DFT results

Q: What does r²SCAN give for the (404̄1) facet of Cu₃HfTa₃O₁₂ (R3̄) (remark: perhaps lowered by a distortion)?
A: The surface formation energy is 0.1 J m⁻².

Q: What does r2SCAN+U give for the (110) surface of Hf2TiO6 (Pbcn)?
A: The surface formation energy is 1.4 J m⁻².